First-principles data

LAK on r2SCAN geometries gives a Zn atom (bonded to 4 O and 1 H; to 5 O without the defect; 1.93 Å from the defect) at an O vacancy holding one H (charge -1; as H on metal; the missing O was bonded to 2 In and 2 Zn; nearest metals In at 2.0 Å, Zn at 2.0 Å, In at 2.5 Å, Zn at 2.8 Å and Ga at 3.6 Å) in amorphous InGaZnO4 (remark: such values missed their lab check; a learned potential made the glass; it may ionize in a larger cell; metals trap two of the electrons, and in HSE06 such forms are almost never as stable as charge +1; the sign means little, as η is near 1) a C_Q (e²qQ/h) of ⁶⁷Zn of 22.7 MHz.